oxygen interstitial defect in amorphous In-Ga-Zn oxide of metal composition In:Ga:Zn = 1:4:1, site hosting a peroxide (O–O) dimer at q = 0, O neighbours Ga at 1.92, 1.95 Å, partner O neighbours Ga at 2.03 Å and Zn at 2.06 Å, n-type limit with EF at the CBM, O chemical potential from ½O2 by DD-PBE0 (remark: a learned potential made the glass; not checked against measurements, and a related check on crystals missed; one site in one model; includes a lasting rearrangement of the glass) => energy of formation for charge state -2 -2.63 eV
COOH adsorbed on Ir(111) precovered with 1.9 acac per nm², 1.61 nm² cell, acac: acetylacetonate by optB88-vdW//rev-vdW-DF2 (remark: the same calculation in rev-vdW-DF2 missed its lab check on clean surfaces) => E_form (ref. H2O(g), CH4(g), H2(g)) 0.74 eV
Rh(cyclo[CH2CHCHCHCHCH])(EtCp) on the Rh(100) surface by RPBE//rev-vdW-DF2 (remark: the same calculation in rev-vdW-DF2 missed its lab check; an adsorbate's ring lies on the surface, and has nearly left its metal; some starts fell apart, so it may be short-lived) => formation energy (reference species: Rh(s), CH4(g), H2(g)) 14.03 eV
atomic H adsorbed on Al/Co-terminated CoAl(110) precovered with 4.4 AlCl per nm², slab area 0.91 × 10⁻¹⁴ cm² per cell by r²SCAN+rVV10//rev-vdW-DF2 (remark: the same calculation in rev-vdW-DF2 missed its lab check on clean surfaces; the slab's lower magnetic state isn't used) => formation energy w.r.t. H2 gas -0.79 eV, adsorption energy difference from the bare surface (positive if weaker) 0.07 eV
interstitial oxygen near the interface between amorphous Al2O3 and the underlying amorphous In3GaZn2O8, 3.6 Å into the amorphous Al2O3 from interface 1, bonded to 1 Al + 1 In + 1 O at charge +1, bonded to 3 Al at charge -2, Fermi level at the VBM of amorphous In3GaZn2O8, against O2 molecules by HSE06 hybrid DFT (remark: one site in one model; not checked against measurements) => formation energy for a defect charge of 0 1.35 eV, formation energy for a defect charge of -2 4.93 eV
interstitial O near the interfaces of HfO2 on an interfacial SiO2 layer on Si(110), 2.3 Å into the amorphous HfO2 from interface 3, the second interface of SiO2 with HfO2, bonded to 3 Hf + 1 O at charge 0, bonded to 2 Hf at charge -2, Fermi level at the VBM of Si, against O2 molecules by HISS (remark: one site in one model; not checked against measurements) => formation energy for a defect charge of 0 0.86 eV
In on Si's site near the interface of amorphous SiO2 on amorphous InGaZnO4, 0.2 Å into the amorphous SiO2 from interface 1, at a site bonded to 4 O, Fermi level at the VBM of amorphous InGaZnO4, against tetragonal In and Si by HSE06 hybrid DFT (remark: one site in one model; a charge may be bound only by the small cell; a hybrid's energy for a metal is a doubtful reference; not checked against measurements) => formation energy for a defect charge of +1 6.18 eV
As vacancy near the Al2O3/In0.5Ga0.5As(001) interface with As termination, 9.7 Å into the In0.5Ga0.5As from interface 1, the upper As-terminated (001) face of In0.5Ga0.5As against Al2O3, at a site bonded to 2 Ga + 2 In, Fermi level at the VBM of In0.5Ga0.5As, against grey As by HSE06 hybrid DFT (remark: one site in one model; not checked against measurements) => formation energy for a defect charge of +3 2.67 eV, formation energy for a defect charge of +2 2.69 eV, formation energy for a defect charge of +1 2.12 eV, formation energy for a defect charge of 0 2.87 eV, formation energy for a defect charge of -2 4.67 eV
Al(CH3)3Cl on the (111) surface of nickel by rev-vdW-DF2 (remark: this method missed its lab check; a bond is so stretched that an adsorbate may be little more than its pieces) => energy of formation from Al(s), CH4(g), HCl(g) and H2(g) -0.78 eV
Al(CH3)2 adsorbed on Al-terminated γ-TiAl(110) precovered with 10.2 CH3 per nm², slab area 1.37 × 10⁻¹⁴ cm² per cell by rev-vdW-DF2 (remark: this method missed its lab check on clean surfaces; the surface itself rearranges; a bond is so stretched that an adsorbate may be little more than its pieces; the layer rearranges into a higher form than its reference, and a lower one may exist; an adsorbed state may be short-lived; the layer has a lower arrangement that the search missed; may include a further rebuilding of the surface) => formation energy (reference species: Al(s), CH4(g), H2(g)) 1.92 eV, adsorption energy difference from the bare surface (positive if weaker) 1.37 eV
interstitial Ge near the interface of HfO2/SiO2 on Si0.75Ge0.25(001) strained to Si, 2.3 Å into the amorphous SiO2 from interface 4, the lower (001) face of Si0.75Ge0.25 against SiO2, bonded to 3 O at charge +2, bonded to 1 H + 1 O + 1 Si at charge 0, Fermi level at the VBM of Si0.75Ge0.25, against Ge by HISS (remark: one site in one model; the defect moves or rebonds away from this site; not checked against measurements) => formation energy for a defect charge of 0 1.68 eV
EtCp adsorbed on Ni/Si-terminated NiSi(111) precovered with 1.3 (EtCp) per nm², 1.54 nm² cell by r²SCAN+rVV10//rev-vdW-DF2 (remark: the same calculation in rev-vdW-DF2 missed its lab check on clean surfaces) => formation energy ΔEf with respect to gaseous CH4 and H2 6.05 eV
SiFI2 adsorbate on the Si/Ti-terminated Ti5Si3(0001) facet by rev-vdW-DF2 (remark: this method missed its lab check; the program warned about an electronic state) => ΔE_form (ref. HF(g), SiH4(g), HI(g), H2(g)) -5.40 eV
CH3CH(CH3)NCCH3 adsorbate on the Co/Si-terminated CoSi2(110) facet by rev-vdW-DF2 (remark: this method missed its lab check) => E_form (ref. CH4(g), NH3(g), H2(g)) 3.02 eV
SiH3SiH2SiH2 adsorbed on Si-terminated PtSi(011) (axes b < a < c) precovered with 3.8 CH3 per nm², slab area 1.58 × 10⁻¹⁴ cm² per cell by optB88-vdW//rev-vdW-DF2 (remark: the same calculation in rev-vdW-DF2 missed its lab check on clean surfaces) => formation energy ΔEf with respect to gaseous SiH4 and H2 -1.13 eV, adsorption energy difference from the bare surface (positive if weaker) -0.05 eV
interstitial oxygen near the interface between amorphous HfO2 and the underlying amorphous SiO2, 5.3 Å from interface 1 in a-HfO2, bonded to 2 O for q = +2 and to 3 Hf for q = -2, EF at the VBM of a-HfO2, relative to O2 molecules by HISS (remark: one site in one model; the defect moves or rebonds away from this site; not converged with the cell's size; not checked against measurements) => formation energy for a defect charge of 0 1.06 eV
adsorbed AlH(acac) on Ni2Al3(10-11) with Al termination, acac: acetylacetonate by RPBE//rev-vdW-DF2 (remark: the same calculation in rev-vdW-DF2 missed its lab check) => energy of formation from Al(s), CH4(g), H2O(g) and H2(g) 3.98 eV
interstitial O in amorphous Ga-Zn oxide (Ga:Zn = 1:2), mean over sites, Fermi level at the conduction band minimum, against ½O2 by HISS (remark: a learned potential made the glass; not checked against measurements, and a related check on crystals missed) => energy of formation for charge state 0 0.74 eV, energy of formation for charge state -2 -2.74 eV
interstitial O near the SiO2/4H-SiC interfaces on both polar faces (model 3), 0.1 Å into the 4H-SiC from interface 1, the Si face, (0001), of 4H-SiC against SiO2, bonded to 1 C + 1 Si at charge 0, Fermi level at the VBM of 4H-SiC, against O2 molecules by HISS (remark: one site in one model; not checked against measurements) => formation energy for a defect charge of 0 -1.10 eV
Al(CH3)2Cp adsorbed on Al-terminated NiAl(100) by RPBE//rev-vdW-DF2 (remark: the same calculation in rev-vdW-DF2 missed its lab check; an adsorbate's ring lies on the surface, and has nearly left its metal) => formation energy (against Al(CH3)2Cp(g)) -1.14 eV, formation energy (reference species: Al(s), CH4(g), H2(g)) 6.67 eV
BHN(C(CH3)(NCH3))(CH3)(ads) on Ru(10-11) by rev-vdW-DF2 (remark: this method missed its lab check; some starts fell apart, so it may be short-lived) => ΔE_form (ref. BH3(g), NH3(g), CH4(g), H2(g)) -0.37 eV
oxygen interstitial defect in a-In-Zn-O, In/Zn = 5/1, at a site where it rests at charge 0 as a peroxide ion, with O bonded to Zn at 2.02 Å, Zn at 2.04 Å, In at 2.26 Å, and O bonded to In at 2.14 Å, In at 2.15 Å, Fermi level at the conduction band minimum, against ½O2 by HSE06 hybrid DFT (remark: a learned potential made the glass; not checked against measurements, and a related check on crystals missed; a single hole may be bound too weakly; one site in one model; includes a lasting rearrangement of the glass) => energy of formation for charge state -1 0.28 eV
interstitial O near the interface of amorphous Al2O3 on amorphous SiO2, 4.7 Å into the amorphous Al2O3 from interface 1, bonded to 2 Al + 1 O at charge +1, bonded to 3 Al at charge -2, Fermi level at the VBM of amorphous Al2O3, against O2 molecules by r2SCAN meta-GGA (remark: one site in one model; includes a wider rearrangement of the stack; its depth differs with its charge; not checked against measurements) => formation energy for a defect charge of +1 1.01 eV
OsAl (Pm-3m), neutral Al vacancy by optB86b-vdW on r²SCAN geometries (remark: not checked against measurements; the vacancy reconstructs) => formation energy relative to bulk Al 2.98 eV